Calculated properties

Crystal; Case; Functional; Remark; Result
gas-phase reaction SnCl4 + H2O → SnCl3(OH) + HCl; -; transition-state theory on ωB97M(2)//PBE0-D3(BJ); "not checked against measurements; the barrier from the reactants' complex may be much higher"; "log10(k_obs/s⁻¹) under pseudo-first-order conditions, 100 Pa co-reactant, 200 °C -3.9; log10(k_obs/s⁻¹) under pseudo-first-order conditions, 100 Pa co-reactant, 300 °C -2.6; log10(k_obs/s⁻¹) under pseudo-first-order conditions, 100 Pa co-reactant, 400 °C -1.7"
the gas-phase reaction HfCp2Me2 + NH3 → HfCp2Me(NH2) + CH4; -; transition-state theory on CCSD(T)//PBE0-D3(BJ); "not checked against measurements; the barrier from the reactants' complex may be much higher"; "log10(k_obs/s⁻¹) under pseudo-first-order conditions, 100 Pa co-reactant, 200 °C -6.8; log10(k_obs/s⁻¹) under pseudo-first-order conditions, 100 Pa co-reactant, 300 °C -5.3; log10(k_obs/s⁻¹) under pseudo-first-order conditions, 100 Pa co-reactant, 400 °C -4.2"
the gas-phase reaction NiF2 + SiH4 → NiHF + SiH3F; -; transition-state theory on CCSD(T)//PBE0-D3(BJ); "not checked against measurements; the program warned about an electronic state; oxidative addition wasn't searched"; "log10(k_obs/s⁻¹) under pseudo-first-order conditions, 100 Pa co-reactant, 200 °C 4.4; log10(k_obs/s⁻¹) under pseudo-first-order conditions, 100 Pa co-reactant, 300 °C 4.3; log10(k_obs/s⁻¹) under pseudo-first-order conditions, 100 Pa co-reactant, 400 °C 4.3"
gas-phase reaction RuBr3 + SiH4 → RuHBr2 + SiH3Br; -; transition-state theory on CCSD(T)//PBE0-D3(BJ); "not checked against measurements; the program warned about an electronic state; oxidative addition wasn't searched"; "log10(k_obs/s⁻¹) under pseudo-first-order conditions, 100 Pa co-reactant, 200 °C 4.2; log10(k_obs/s⁻¹) under pseudo-first-order conditions, 100 Pa co-reactant, 300 °C 4.0; log10(k_obs/s⁻¹) under pseudo-first-order conditions, 100 Pa co-reactant, 400 °C 3.8"
gas-phase reaction WO2Cl2 + SiH4 → WO2HCl + SiH3Cl; -; transition-state theory on CCSD(T)//PBE0-D3(BJ); not checked against measurements; "log10(k_obs/s⁻¹) under pseudo-first-order conditions, 100 Pa co-reactant, 200 °C -9.1; log10(k_obs/s⁻¹) under pseudo-first-order conditions, 100 Pa co-reactant, 300 °C -7.0; log10(k_obs/s⁻¹) under pseudo-first-order conditions, 100 Pa co-reactant, 400 °C -5.5"
gas-phase reaction SiH2Br2 + NH3 → SiHBr2(NH2) + H2; -; transition-state theory on ωB97M(2)//PBE0-D3(BJ); "not checked against measurements; the barrier from the reactants' complex may be much higher"; "log10(k_obs/s⁻¹) under pseudo-first-order conditions, 100 Pa co-reactant, 200 °C -14.1; log10(k_obs/s⁻¹) under pseudo-first-order conditions, 100 Pa co-reactant, 300 °C -11.1; log10(k_obs/s⁻¹) under pseudo-first-order conditions, 100 Pa co-reactant, 400 °C -9.0"
gas-phase reaction Zr(OiPr)4 + HF → ZrF(OiPr)3 + iPrOH; -; transition-state theory on PBE0-D3(BJ); "not checked against measurements; the reactants first form a complex; the barrier from the reactants' complex may be much higher"; "log10(k_obs/s⁻¹) under pseudo-first-order conditions, 100 Pa co-reactant, 200 °C 6.3; log10(k_obs/s⁻¹) under pseudo-first-order conditions, 100 Pa co-reactant, 300 °C 5.5; log10(k_obs/s⁻¹) under pseudo-first-order conditions, 100 Pa co-reactant, 400 °C 4.9"
gas-phase reaction MnCp2 + H2O → MnCp(OH) + CpH; -; transition-state theory on PBE0-D3(BJ); "not checked against measurements; the saddle lies below the separated products; a ground state's spin is unsure; the barrier from the reactants' complex may be much higher"; "log10(k_obs/s⁻¹) under pseudo-first-order conditions, 100 Pa co-reactant, 200 °C -0.8; log10(k_obs/s⁻¹) under pseudo-first-order conditions, 100 Pa co-reactant, 300 °C -0.3; log10(k_obs/s⁻¹) under pseudo-first-order conditions, 100 Pa co-reactant, 400 °C 0.1"
the gas-phase reaction InCp3 + H2O → InCp2(OH) + CpH; -; transition-state theory on CCSD(T)//PBE0-D3(BJ); "not checked against measurements; the saddle lies below the separated products; the barrier from the reactants' complex may be much higher"; "log10(k_obs/s⁻¹) under pseudo-first-order conditions, 100 Pa co-reactant, 200 °C -1.8; log10(k_obs/s⁻¹) under pseudo-first-order conditions, 100 Pa co-reactant, 300 °C -1.3; log10(k_obs/s⁻¹) under pseudo-first-order conditions, 100 Pa co-reactant, 400 °C -1.0"
gas-phase reaction Nb(OtBu)5 + NH3 → Nb(NH2)(OtBu)4 + tBuOH; -; transition-state theory on ωB97M-V//PBE0-D3(BJ); "not checked against measurements; the saddle lies below the separated products; the barrier from the reactants' complex may be much higher"; "log10(k_obs/s⁻¹) under pseudo-first-order conditions, 100 Pa co-reactant, 200 °C -0.9; log10(k_obs/s⁻¹) under pseudo-first-order conditions, 100 Pa co-reactant, 300 °C -0.5; log10(k_obs/s⁻¹) under pseudo-first-order conditions, 100 Pa co-reactant, 400 °C -0.2"
gas-phase reaction MoOF3 + SiH4 → Mo(O)HF2 + SiH3F; -; transition-state theory on r²SCAN-D4//PBE0-D3(BJ); not checked against measurements; "log10(k_obs/s⁻¹) under pseudo-first-order conditions, 100 Pa co-reactant, 200 °C 0.2; log10(k_obs/s⁻¹) under pseudo-first-order conditions, 100 Pa co-reactant, 300 °C 0.5; log10(k_obs/s⁻¹) under pseudo-first-order conditions, 100 Pa co-reactant, 400 °C 0.8"
gas-phase reaction Nb(OMe)5 + H2O → Nb(OH)(OMe)4 + MeOH; -; transition-state theory on PBE0-D3(BJ); "not checked against measurements; the saddle lies below the separated products; the reactants first form a complex; the barrier from the reactants' complex may be much higher"; "log10(k_obs/s⁻¹) under pseudo-first-order conditions, 100 Pa co-reactant, 200 °C 3.4; log10(k_obs/s⁻¹) under pseudo-first-order conditions, 100 Pa co-reactant, 300 °C 3.1; log10(k_obs/s⁻¹) under pseudo-first-order conditions, 100 Pa co-reactant, 400 °C 2.9"
gas-phase reaction TaBr5 + H2 → TaHBr4 + HBr; -; transition-state theory on ωB97M-V//PBE0-D3(BJ); not checked against measurements; "log10(k_obs/s⁻¹) under pseudo-first-order conditions, 100 Pa co-reactant, 200 °C -7.8; log10(k_obs/s⁻¹) under pseudo-first-order conditions, 100 Pa co-reactant, 300 °C -5.8; log10(k_obs/s⁻¹) under pseudo-first-order conditions, 100 Pa co-reactant, 400 °C -4.3"
gas-phase reaction In(OiPr)3 + H2O → In(OH)(OiPr)2 + iPrOH; -; transition-state theory on ωB97M-V//PBE0-D3(BJ); "not checked against measurements; the saddle lies below the separated products; the reactants first form a complex; the barrier from the reactants' complex may be much higher"; log10(k_obs/s⁻¹) under pseudo-first-order conditions, 100 Pa co-reactant, 400 °C 6.4
gas-phase reaction TiCp(OMe)3 + H2O → TiCp(OH)(OMe)2 + MeOH; -; transition-state theory on ωB97M(2)//PBE0-D3(BJ); "not checked against measurements; the barrier from the reactants' complex may be much higher"; "log10(k_obs/s⁻¹) under pseudo-first-order conditions, 100 Pa co-reactant, 200 °C -2.0; log10(k_obs/s⁻¹) under pseudo-first-order conditions, 100 Pa co-reactant, 300 °C -1.3; log10(k_obs/s⁻¹) under pseudo-first-order conditions, 100 Pa co-reactant, 400 °C -0.8"
the gas-phase reaction Cu(thd)2 + HF → CuF(thd) + Hthd; thd: 2,2,6,6-tetramethyl-3,5-heptanedionato; transition-state theory on ωB97M-V; "not checked against measurements; the saddle lies below the separated products; the barrier from the reactants' complex may be much higher"; "log10(k_obs/s⁻¹) under pseudo-first-order conditions, 100 Pa co-reactant, 200 °C 1.9; log10(k_obs/s⁻¹) under pseudo-first-order conditions, 100 Pa co-reactant, 300 °C 2.1; log10(k_obs/s⁻¹) under pseudo-first-order conditions, 100 Pa co-reactant, 400 °C 2.3"
gas-phase reaction CoCp2 + HF → CoCpF + CpH; -; transition-state theory on PBE0-D3(BJ); "not checked against measurements; a ground state's spin is unsure; the products need a change of spin; the barrier from the reactants' complex may be much higher"; "log10(k_obs/s⁻¹) under pseudo-first-order conditions, 100 Pa co-reactant, 200 °C -5.3; log10(k_obs/s⁻¹) under pseudo-first-order conditions, 100 Pa co-reactant, 300 °C -3.8; log10(k_obs/s⁻¹) under pseudo-first-order conditions, 100 Pa co-reactant, 400 °C -2.7"
gas-phase reaction POCl3 + HF → POFCl2 + HCl; -; transition-state theory on PBE0-D3(BJ); "not checked against measurements; the barrier from the reactants' complex may be much higher"; "log10(k_obs/s⁻¹) under pseudo-first-order conditions, 100 Pa co-reactant, 200 °C -17.6; log10(k_obs/s⁻¹) under pseudo-first-order conditions, 100 Pa co-reactant, 300 °C -13.9; log10(k_obs/s⁻¹) under pseudo-first-order conditions, 100 Pa co-reactant, 400 °C -11.4"
gas-phase reaction Te(SiMe3)2 + NH3 → Te(SiMe3)(NH2) + SiHMe3; -; transition-state theory on ωB97M(2)//PBE0-D3(BJ); "not checked against measurements; the barrier from the reactants' complex may be much higher"; "log10(k_obs/s⁻¹) under pseudo-first-order conditions, 100 Pa co-reactant, 200 °C -32.3; log10(k_obs/s⁻¹) under pseudo-first-order conditions, 100 Pa co-reactant, 300 °C -26.1; log10(k_obs/s⁻¹) under pseudo-first-order conditions, 100 Pa co-reactant, 400 °C -21.7"
gas-phase reaction Rh(MeCp)(C2H4)2 + NH3 → Rh(NH2)(C2H4)2 + MeCpH; -; transition-state theory on ωB97M(2)//PBE0-D3(BJ); "not checked against measurements; the saddle lies below the separated products; the barrier from the reactants' complex may be much higher"; "log10(k_obs/s⁻¹) under pseudo-first-order conditions, 100 Pa co-reactant, 200 °C -17.9; log10(k_obs/s⁻¹) under pseudo-first-order conditions, 100 Pa co-reactant, 300 °C -14.4; log10(k_obs/s⁻¹) under pseudo-first-order conditions, 100 Pa co-reactant, 400 °C -12.0"
gas-phase reaction Rh(MeCp)(chd) + H2 → RhH(chd) + MeCpH; chd: 1,3-cyclohexadiene; transition-state theory on CCSD(T)//PBE0-D3(BJ); "not checked against measurements; the saddle lies below the separated products; oxidative addition wasn't searched"; "log10(k_obs/s⁻¹) under pseudo-first-order conditions, 100 Pa co-reactant, 200 °C -17.3; log10(k_obs/s⁻¹) under pseudo-first-order conditions, 100 Pa co-reactant, 300 °C -12.5; log10(k_obs/s⁻¹) under pseudo-first-order conditions, 100 Pa co-reactant, 400 °C -10.0"
gas-phase reaction WOBr4 + H2 → W(O)HBr3 + HBr; -; transition-state theory on PBE0-D3(BJ); not checked against measurements; "log10(k_obs/s⁻¹) under pseudo-first-order conditions, 100 Pa co-reactant, 200 °C -6.9; log10(k_obs/s⁻¹) under pseudo-first-order conditions, 100 Pa co-reactant, 300 °C -5.0; log10(k_obs/s⁻¹) under pseudo-first-order conditions, 100 Pa co-reactant, 400 °C -3.7"
gas-phase reaction BiMe3 + H2O → BiMe2(OH) + CH4; -; transition-state theory on CCSD(T)//PBE0-D3(BJ); "not checked against measurements; the barrier from the reactants' complex may be much higher"; "log10(k_obs/s⁻¹) under pseudo-first-order conditions, 100 Pa co-reactant, 200 °C -15.3; log10(k_obs/s⁻¹) under pseudo-first-order conditions, 100 Pa co-reactant, 300 °C -12.1; log10(k_obs/s⁻¹) under pseudo-first-order conditions, 100 Pa co-reactant, 400 °C -9.8"
gas-phase reaction Te(OMe)2 + H2O → Te(OH)(OMe) + MeOH; -; transition-state theory on ωB97M-V//PBE0-D3(BJ); "not checked against measurements; the barrier from the reactants' complex may be much higher"; "log10(k_obs/s⁻¹) under pseudo-first-order conditions, 100 Pa co-reactant, 200 °C -3.8; log10(k_obs/s⁻¹) under pseudo-first-order conditions, 100 Pa co-reactant, 300 °C -2.7; log10(k_obs/s⁻¹) under pseudo-first-order conditions, 100 Pa co-reactant, 400 °C -2.0"